Simulation summary

At the r²SCAN level, an O atom (bonded to 1 Ga and 3 Zn; 3.42 Å from the defect) at an O vacancy holding one H (charge +1; as H on metal; the missing O was bonded to 1 Ga and 2 Zn; nearest metals Ga at 1.7 Å, Zn at 1.9 Å, Zn at 2.9 Å, Ga at 3.4 Å and Zn at 3.4 Å) in amorphous In-Ga-Zn-O (In:Ga:Zn = 1:1:4) (remark: not checked against measurements; a learned potential made the glass; without the cell's charged background, about 0.2 eV higher per unit of positive charge; with the core hole its sign may differ) shows an initial-state chemical shift of the O 1s binding energy from its mean in the defect-free film of -0.16 eV and an initial-state ΔBE(O 1s) vs. the same atom without the defect of 0.23 eV.

According to r²SCAN, an O atom (bonded to 2 In and 1 Ga; 3.78 Å from the defect) at interstitial H (charge -1; as H on metal; nearest metals Ga at 1.6 Å, In at 2.7 Å, Ga at 2.7 Å, Ga at 2.9 Å and Zn at 2.9 Å) in a-InGaZnO4 (low density, 5.24 g/cc) (remark: not checked against measurements; a learned potential made the glass; usually not the lowest form at this charge; without the cell's charged background, about 0.2 eV higher per unit of positive charge; with the core hole its sign may differ) has an initial-state chemical shift of the O 1s binding energy from its mean in the defect-free film of 0.39 eV and an initial-state ΔBE(O 1s) vs. the same atom without the defect of -0.07 eV.

At the r²SCAN level, an O atom (bonded to 1 In and 2 Ga; 2.51 Å from the defect) (the higher in shift of 2 such) at interstitial H (charge -1; as H on metal; nearest metals Ga at 1.6 Å, In at 1.9 Å, Ga at 2.7 Å, In at 2.9 Å and Ga at 3.0 Å) in In-Ga-O in the amorphous phase (In:Ga at. ratio 1:1) (remark: not checked against measurements; a learned potential made the glass; usually not the lowest form at this charge; without the cell's charged background, about 0.2 eV higher per unit of positive charge; with the core hole its sign may differ) shows an initial-state chemical shift of the O 1s binding energy from its mean in the defect-free film of -0.06 eV and an initial-state ΔBE(O 1s) vs. the same atom without the defect of -0.16 eV.

According to r²SCAN, an O atom (bonded to 2 In and 1 Ga; 1.52 Å from the defect) at interstitial H (charge +1; as a hydroxyl; nearest metals Ga at 2.3 Å, Ga at 2.3 Å, Zn at 2.7 Å, In at 2.8 Å and Zn at 3.0 Å) in amorphous In-Ga-Zn oxide (In:Ga:Zn = 2:1:2) (remark: not checked against measurements; a learned potential made the glass; without the cell's charged background, about 0.2 eV higher per unit of positive charge; with the core hole its sign may differ) has an initial-state chemical shift of the O 1s binding energy from its mean in the defect-free film of 0.17 eV and an initial-state ΔBE(O 1s) vs. the same atom without the defect of 0.68 eV.